According to RPBE, a neutral Mg vacancy (site 4 of 4) in Mg7SeTe6 (space group R-3m) (42-atom cell, from the pure elements) (remark: doubtful: it includes the strain energy of another functional's geometry) has a formation energy E_f of 2.52 eV.